First-principles data

CaPtSi3 in I4mm, (100) surface | r2SCAN meta-GGA | work function: 4.13 eV